When NiCrF6 (R-3) (on the lattice of NiMoF6) is calculated with MGGAC, the largest local magnetic moment (spin contribution) is 1.901 Bohr magnetons.

When CdMn2TiO6 (R3, No. 146) (at the lattice parameters of CdMn2SnO6) is calculated with N12-SX, the largest local magnetic moment (spin contribution) is 4.483 Bohr magnetons.

When PtNi3O6 (R3, No. 146) (biaxially strained by +3% in the (0001) plane, cell otherwise fixed) is calculated with AM05, the largest local magnetic moment (spin contribution) is 1.286 Bohr magnetons.

We ran HSE12 on Ba2RuAlO6 (Fm-3m, No. 225) (strained +1.5% in shear between [110] and [001]) (remark: not the ground state) and found that its largest local magnetic moment (spin contribution) is 1.815 Bohr magnetons, its strain-induced change in total energy is 1.205 meV per atom and its τ_shear is 2.129 GPa.

We ran DFT (PBEsol) on K2CoF2Br2 (C2/m) (-1% biaxial strain in the (001) plane) (remark: doubtful: the cell isn't fully relaxed) and found that its largest local magnetic moment (spin contribution) is 2.429 Bohr magnetons, its strain-induced change in total energy is 1.101 meV per atom and its mean in-plane normal stress in the tension-positive convention is -0.304 GPa.

When CaRuO4 (I41/a) (+1% biaxial strain in the (001) plane) is calculated with PBEsol+SOC, the largest local magnetic moment (spin contribution) is 0.967 Bohr magnetons and the maximum magnitude of the site-projected orbital moment is 0.052 Bohr magnetons.

When Y3MoO6 (R-3) is calculated with HISS, the largest local magnetic moment (spin contribution) is 2.052 Bohr magnetons.

We ran r2SCAN+rVV10 on MnAl2Te4 (I-42m, No. 121) (strained +2.25% in shear between [001] and [110]) and found that its largest local magnetic moment (spin contribution) is 4.466 Bohr magnetons, its strain-induced change in total energy is 1.010 meV per atom and its τ_shear is 0.462 GPa.

When FeF4 (Cmmm) (+1.5% uniaxial strain along [100], other dimensions held) is calculated with hybrid DFT (HSE06) (remark: not the ground state), the largest local magnetic moment (spin contribution) is 3.333 Bohr magnetons.

When ZnCrP2O7 (P1) is calculated with HISS, the largest local magnetic moment (spin contribution) is 3.341 Bohr magnetons.

When manganese hexafluorozirconate (MnZrF6) (Fm-3m, No. 225) (at the lattice parameters of MnTiF6) is calculated with DFT (r2SCAN), the largest local magnetic moment (spin contribution) is 4.319 Bohr magnetons.

We ran N12 on MnHg3Se4 (P-42m, No. 111) and found that its largest local magnetic moment (spin contribution) is 4.075 Bohr magnetons.

When BaMnWO6 (P312, No. 149) is calculated with LAK, the largest local magnetic moment (spin contribution) is 2.887 Bohr magnetons.

We ran hybrid DFT (HSE06) on NaRuF6 (R-3, No. 148) (-0.5% (0001) biaxial strain) (remark: doubtful: it relaxed to a cell whose proportions differ from the given one's by over 8%) and found that its largest local magnetic moment (spin contribution) is 1.895 Bohr magnetons, its strain-induced change in total energy is 0.018 meV per atom and its mean in-plane normal stress in the tension-positive convention is -0.036 GPa.

We ran DFT (r2SCAN) on RbCeS2 (R-3m) and found that its largest local magnetic moment (spin contribution) is 0.998 Bohr magnetons.

We ran DFT (r2SCAN) on SrCoF6 (R-3m, No. 166) (uniaxially strained by +2.25% along [1-100]) and found that its largest local magnetic moment (spin contribution) is 3.470 Bohr magnetons, its strain-induced change in total energy is 0.989 meV per atom and its uniaxial stress σ (positive in tension) is 0.971 GPa.

We ran HISS on CaZnVO4 (Imma) and found that its largest local magnetic moment (spin contribution) is 0.797 Bohr magnetons.

We ran LDA (VWN) on EuCuSF (P4/nmm, No. 129) and found that its largest local magnetic moment (spin contribution) is 6.748 Bohr magnetons.

When Gd3Rb2TlS6 (C2/m, No. 12) is calculated with LDA+U, the largest local magnetic moment (spin contribution) is 6.877 Bohr magnetons.

When Mn2CoAl (F-43m) is calculated with hybrid DFT (HSE06) (remark: doubtful: the run may have ended in a false, metastable or unconverged electronic or spin state), the largest local magnetic moment (spin contribution) is 3.752 Bohr magnetons.

We ran DFT (r2SCAN) on NaFeI4 (I-4, No. 82) (remark: not the ground state) and found that its largest local magnetic moment (spin contribution) is 3.790 Bohr magnetons.

We ran TPSSh on Na3UO4 (I4/mmm) and found that its largest local magnetic moment (spin contribution) is 1.067 Bohr magnetons.

When Ba2CuNiO4 (C2/m, No. 12) (-1% (001) biaxial strain) is calculated with DFT (PBEsol), the largest local magnetic moment (spin contribution) is 0.481 Bohr magnetons, the strain-induced change in total energy is 1.944 meV per atom and the mean in-plane normal stress in the tension-positive convention is -2.032 GPa.

We ran N12-SX on Fe2BiNbO6 (R3) and found that its largest local magnetic moment (spin contribution) is 3.613 Bohr magnetons.

When copper(II) metasilicate (CuSiO3) (Pmma, No. 51) (-0.5% (001) biaxial strain) is calculated with HSE06+D3(BJ) (remark: not the ground state), the largest local magnetic moment (spin contribution) is 0.777 Bohr magnetons, the strain-induced change in total energy is 0.344 meV per atom and the mean in-plane normal stress in the tension-positive convention is -0.979 GPa.

We ran HSE06+D3(BJ) on ScV3O4Br4 (Fmm2, No. 42) and found that its largest local magnetic moment (spin contribution) is 1.882 Bohr magnetons.

We ran PBE0 on K2NiBr5 (I4mm) and found that its largest local magnetic moment (spin contribution) is 1.052 Bohr magnetons.

We ran N12-SX on MnAs2 (Pnnm) and found that its largest local magnetic moment (spin contribution) is 1.042 Bohr magnetons.

When AgCuF6 (R-3, No. 148) (+1.2% (11-20) biaxial strain) is calculated with AM05 (remark: doubtful: a missing or small moment may come from starting with too little spin, or none), the largest local magnetic moment (spin contribution) is 0.000 Bohr magnetons.

We ran r2SCAN+D3(BJ) on CuCd2As2O8 (P-1) and found that its largest local magnetic moment (spin contribution) is 0.695 Bohr magnetons.

We ran N12 on MnCd3Se4 (P-42m, No. 111) and found that its largest local magnetic moment (spin contribution) is 4.157 Bohr magnetons.

We ran AM05 on CaMnS2O8 (C2/m) (on the lattice of CaCoS2O8) and found that its largest local magnetic moment (spin contribution) is 4.104 Bohr magnetons.